DFT results

Calculations on the Ag_Zn defect in calcium zinc antimonide (CaZnSb₂) (space group C2/m, no. 12) (1 in 8) with HSE06 yield a calculated E_gap (HOMO-LUMO) of 0.000 eV.

Calculations on Zn substituting for Al (13-fold site) in Mn3Al9Si (space group P63/mmc) (1 in 18) with SOGGA11 yield a calculated E_gap (HOMO-LUMO) of 0.000 eV.

Calculations on the Cl_O defect (site 2 of 2) in trirutile-type MgBi₂O₆ (1 in 24) with r²SCAN yield a calculated E_gap (HOMO-LUMO) of 0.000 eV.

Calculations on the Y_Cr defect in hexagonal CrSi₂ (16.7% Y) with LDA yield a calculated E_gap (HOMO-LUMO) of 0.000 eV.

With PBEsol, we obtain for the neutral V_Sn defect (next to 6 Te) in Pb₄Sn₂S₃Te₃ (space group P3m1, no. 156) (48-atom cell) a calculated E_gap (HOMO-LUMO) of 0.000 eV.

With HSE06, we obtain for the In_Pb defect in SrCaPb intermetallic (space group Pnma, no. 62) (1 in 8) (remark: doubtful: the moment doesn't fit the electron count, so bands are partly filled on this k-mesh) a calculated E_gap (HOMO-LUMO) of 0.000 eV, a total spin moment ms of the cell of 0.750 μB and a largest local spin magnetic moment μ_spin of 0.191 μB.

With HSE06, we obtain for In₇GaAsSb₇ (space group P1, no. 1) a calculated E_gap (HOMO-LUMO) of 0.043 eV.

With rev-vdW-DF2, we obtain for the Al_Pt defect (next to 6 S) in Sn₂Pt₂S₅Se₃ (space group P3m1, no. 156) (1 in 6) a calculated E_gap (HOMO-LUMO) of 0.000 eV.

Calculations on the Mg_Sn defect (next to 2 Si and 2 Sn) in Sn₄Ge₃Si₅ (space group Pm, no. 6) (1 in 8) with mBEEF yield a calculated E_gap (HOMO-LUMO) of 0.000 eV.

Calculations on cadmium mercury telluride (Cd₂HgTe₃) (space group Cm, no. 8) with PBEsol yield a calculated E_gap (HOMO-LUMO) of 0.151 eV.

Calculations on the Co_Ni defect in NiBiAsO₅ (space group P-1, no. 2) (1 in 4) with optB88-vdW yield a calculated E_gap (HOMO-LUMO) of 0.419 eV.

Calculations on the P_C defect (site 2 of 2) in Si₈C₇Ge (space group F-43m, no. 216) (1 in 28) with HSE06 (remark: doubtful: the moment doesn't fit the electron count, so bands are partly filled on this k-mesh) yield a calculated E_gap (HOMO-LUMO) of 0.000 eV, a total spin moment ms of the cell of 0.750 μB and a largest local spin magnetic moment μ_spin of 0.006 μB.

With rVV10, we obtain for the neutral Se_Sb defect (site 2 of 4) in Bi₂Sb₄Se₄Te₅ (space group P1, no. 1) (30-atom cell) a calculated E_gap (HOMO-LUMO) of 0.000 eV.

With r²SCAN, we obtain for the Al_Sn defect in Ag₂SnSiTe₄ (space group Fmm2, no. 42) (1 in 4) a calculated E_gap (HOMO-LUMO) of 0.000 eV.

Calculations on the neutral V_In defect (site 5 of 5) in ordered InAs₀.₇₅Sb₀.₂₅ (space group P1, no. 1) (32-atom cell) with r²SCAN yield a calculated E_gap (HOMO-LUMO) of 0.000 eV.

Calculations on a neutral Pb vacancy (next to 2 S and 2 Se) in PbCd3S3Se (space group Cm) (32-atom cell) with HSE06 yield a calculated E_gap (HOMO-LUMO) of 0.062 eV and a largest local spin magnetic moment μ_spin of 0.000 μB.

With DD-r2SCANH, we obtain for the P_S defect (site 2 of 3) in strontium zinc sulfide (Sr₂ZnS₃) (space group Pnma, no. 62) (1 in 24) a calculated E_gap (HOMO-LUMO) of 1.955 eV, a total spin moment ms of the cell of 1 μB and a largest local spin magnetic moment μ_spin of 0.441 μB.

With HSE06+D3(BJ), we obtain for the As_Se defect (site 3 of 5) in hafnium tin selenide (HfSn₄Se₁₀) (space group P-3m1, no. 164) (1 in 30) a calculated E_gap (HOMO-LUMO) of 0.000 eV.

Calculations on the Ag_Ga defect in zinc-blende GaSb (6.25% Ag) with optPBE-vdW yield a calculated E_gap (HOMO-LUMO) of 0.000 eV.

With vdW-DF2, we obtain for the Bi_Pt defect (site 4 of 4) in a sheet of ordered PtS₀.₇₅Se₁.₂₅ (25% Bi) a calculated E_gap (HOMO-LUMO) of 0.000 eV.

With PBEsol, we obtain for the neutral V_As defect (site 1 of 3) in In₂NAs (space group P1, no. 1) (24-atom cell) a calculated E_gap (HOMO-LUMO) of 0.000 eV.

With HSE06, we obtain for the neutral Ruᵢ defect in BaRuSbO₆ (space group P312, no. 149) (27-atom cell) a calculated E_gap (HOMO-LUMO) of 0.835 eV, a total spin moment ms of the cell of 7 μB and a largest local spin magnetic moment μ_spin of 1.704 μB.

With r2SCAN0, we obtain for P substituting for O (site 6 of 6) in Lu4Hf3O12 (space group P-1) (1 in 24) a calculated E_gap (HOMO-LUMO) of 2.957 eV, a total spin moment ms of the cell of 1 μB and a largest local spin magnetic moment μ_spin of 0.499 μB.

With HSE06, we obtain for Hg substituting for Cu in CuCNS (space group P63mc) (1 in 8) a calculated E_gap (HOMO-LUMO) of 0.000 eV.

Calculations on the Sn_Al defect (site 2 of 2) in ordered In₀.₆Al₀.₄Sb (space group R3m, no. 160) (1 in 8) with HSE06 yield a calculated E_gap (HOMO-LUMO) of 0.000 eV.

Calculations on Fe substituting for Mg in bridgmanite (MgSiO3) (space group Pnma) (1 in 8) with r2SCAN+rVV10 yield a calculated E_gap (HOMO-LUMO) of 1.198 eV.

Calculations on the neutral V_Se defect in Cu₂GeSeTe₂ (space group Cmc2₁, no. 36) (36-atom cell) with HSE06 yield a calculated E_gap (HOMO-LUMO) of 0.000 eV.

With r²SCAN, we obtain for the Sn_Bi defect in indium bismuth telluride (In₄BiTe₂) (space group I4₁/amd, no. 141) (1 in 4) a calculated E_gap (HOMO-LUMO) of 0.000 eV.

With HSE06, we obtain for yttrium scandium oxide (YScO₂) (space group R-3m, no. 166) a calculated E_gap (HOMO-LUMO) of 0.019 eV.

Calculations on Hf substituting for Ta in wolframite-type ScTaO4 (space group P2/c) (1 in 4) with DD-RSH-CAM (remark: doubtful: the k-mesh, or the interpolation on it, may be too coarse) yield a calculated E_gap (HOMO-LUMO) of 1.029 eV.

With AM05, we obtain for the neutral Sn_Pb defect (site 1 of 2) in lead cadmium tin sulfide (Pb₂CdSnS₄) (space group Pmm2, no. 25) (32-atom cell) a calculated E_gap (HOMO-LUMO) of 0.000 eV.

With HSE06, we obtain for the neutral V_Sn defect in lead cadmium tin selenide (PbCdSn₂Se₄) (space group Pmmm, no. 47) (32-atom cell) a calculated E_gap (HOMO-LUMO) of 0.000 eV.